* Ca2LaAu2 in Pmmn: r2SCAN 5d-projected electron count per La site in the occupied bands 2.6, DOS-weighted average of E − EF over occupied La 5d states -2.03 eV, 4f-projected electron count per La site in the occupied bands 0.2, DOS-weighted average of E − EF over occupied La 4f states -2.37 eV, 5d-projected electron count per Au site in the occupied bands 9.7, DOS-weighted average of E − EF over occupied Au 5d states -4.94 eV